DFT results

Calculations on a Ta atom (in Cl3H2NTa; bonded to N and 3 Cl, and to N of the surface) of the adsorbed product of the step N-TaCl4* + NH2 → N-TaCl3(NH2)* + Cl (earlier: TaCl5 binds at N-H and loses Cl as HCl) on θ-TaN(0001), with a full layer of NH in the places of the next N (at a coverage of 1.12/nm²) with r2SCAN ΔSCF on r2SCAN+rVV10 geometries (remark: its lab check passed, but had no case like this; an idealized termination; the slab is probably too thin, so it may be 0.4 eV off; the product may have lower forms; less sure for a transition metal in a compound) yield a Ta 4f7/2 CLS relative to the substrate component of 1.17 eV, a Ta 4f7/2 XPS shift due to initial-state effects, measured from the substrate's own peak of 1.54 eV and a ΔBE_final(Ta 4f7/2) vs. substrate peak of -0.37 eV.